Computed values

[LAK on r2SCAN geometries] InGaZnO₄ (amorphous, low density, 5.24 g/cm³), Zn atom (neighbours O at 1.91, 1.94 and 1.95 Å; nearest metal Ga at 3.02 Å; 3.47 Å from the defect) at interstitial H (charge +1; as a hydroxyl; nearest metals Zn at 2.6 Å, Zn at 2.6 Å, In at 2.8 Å, In at 2.9 Å and Ga at 3.2 Å) (remark: such values missed their lab check; a learned potential made the glass): quadrupole coupling C_Q of ⁶⁷Zn = 47.4 MHz, field-gradient asymmetry η = 0.39